{"formula": "Ba2ZnGa", "sg": "P4/mmm", "xc": "GGA-PBEsol", "elastic stiffness constant C13 [GPa]": 18.16, "elastic stiffness constant C33 [GPa]": 42.49, "elastic stiffness constant C44 [GPa]": 23.60, "Drude plasma energy ħω_p averaged over directions [eV]": 3.938, "ω_p (basal plane) [eV]": 3.643, "ħω_p,c [eV]": 4.470}
{"formula": "Ag2I6Te", "sg": "R-3", "xc": "rVV10", "elastic stiffness constant C13 [GPa]": 15.06, "elastic stiffness constant C33 [GPa]": 27.66, "elastic stiffness constant C44 [GPa]": 7.68, "ν_H": 0.332}
{"formula": "KNaPRb", "sg": "P63mc", "xc": "GGA-PBEsol", "elastic stiffness constant C13 [GPa]": 10.29, "elastic stiffness constant C33 [GPa]": 21.89, "elastic stiffness constant C44 [GPa]": 10.17, "ν_H": 0.252, "aggregate compressional wave velocity V_P [km/s]": 3.596, "polycrystalline transverse sound velocity [km/s]": 2.070}
{"formula": "Cl6LuRb3", "sg": "R-3", "xc": "HISS", "elastic stiffness constant C13 [GPa]": 9.05, "elastic stiffness constant C33 [GPa]": 18.40, "elastic stiffness constant C44 [GPa]": 5.56, "ν_H": 0.329, "aggregate compressional wave velocity V_P [km/s]": 2.692, "polycrystalline transverse sound velocity [km/s]": 1.358}
{"formula": "RbYSeTe", "sg": "R3m", "xc": "GGA-PBEsol", "elastic stiffness constant C13 [GPa]": 20.99, "elastic stiffness constant C33 [GPa]": 59.66, "elastic stiffness constant C44 [GPa]": 22.35, "ν_H": 0.248, "aggregate compressional wave velocity V_P [km/s]": 3.575, "polycrystalline transverse sound velocity [km/s]": 2.070}
{"formula": "AgNa2BiBr6", "sg": "R3", "xc": "GGA-PBEsol", "elastic stiffness constant C13 [GPa]": 20.34, "elastic stiffness constant C33 [GPa]": 32.75, "elastic stiffness constant C44 [GPa]": 7.35, "ν_H": 0.377, "aggregate compressional wave velocity V_P [km/s]": 2.667, "polycrystalline transverse sound velocity [km/s]": 1.185}
{"formula": "PtCdAg2", "sg": "P-6m2", "xc": "GGA-PBEsol", "elastic stiffness constant C13 [GPa]": 93.50, "elastic stiffness constant C33 [GPa]": 205.4, "elastic stiffness constant C44 [GPa]": 29.53, "Drude plasma energy ħω_p averaged over directions [eV]": 6.777, "ω_p (basal plane) [eV]": 7.351, "ħω_p,c [eV]": 5.453}
{"formula": "Ga3MnRu4", "sg": "R-3m", "xc": "GGA-PBEsol", "remark": "not the ground state", "elastic stiffness constant C13 [GPa]": 146.8, "elastic stiffness constant C33 [GPa]": 413.6, "elastic stiffness constant C44 [GPa]": 102.3, "highest spin moment of any atom [μB]": 2.571, "ν_H": 0.297, "aggregate compressional wave velocity V_P [km/s]": 6.049}
{"formula": "AlRh2W", "sg": "P4/mmm", "xc": "r²SCAN", "elastic stiffness constant C13 [GPa]": 186.9, "elastic stiffness constant C33 [GPa]": 388.3, "elastic stiffness constant C44 [GPa]": 177.8, "ν_H": 0.261, "aggregate compressional wave velocity V_P [km/s]": 6.108, "polycrystalline transverse sound velocity [km/s]": 3.475}
{"formula": "Ba2CuAg", "sg": "R3m", "xc": "GGA-PBEsol", "elastic stiffness constant C13 [GPa]": 8.79, "elastic stiffness constant C33 [GPa]": 21.82, "elastic stiffness constant C44 [GPa]": 5.08, "Drude plasma energy ħω_p averaged over directions [eV]": 2.880, "ω_p (basal plane) [eV]": 3.029, "ħω_p,c [eV]": 2.557}
{"formula": "LaIrH6", "sg": "R-3m", "xc": "vdW-DF3-opt1", "elastic stiffness constant C13 [GPa]": 42.92, "elastic stiffness constant C33 [GPa]": 118.6, "elastic stiffness constant C44 [GPa]": 42.76, "ν_H": 0.239, "aggregate compressional wave velocity V_P [km/s]": 4.270, "polycrystalline transverse sound velocity [km/s]": 2.502}
{"formula": "CGaV2", "sg": "R3m", "xc": "GGA-PBEsol", "elastic stiffness constant C13 [GPa]": 116.2, "elastic stiffness constant C33 [GPa]": 343.0, "elastic stiffness constant C44 [GPa]": 147.1, "Drude plasma energy ħω_p averaged over directions [eV]": 3.980, "ω_p (basal plane) [eV]": 4.646, "ħω_p,c [eV]": 2.088}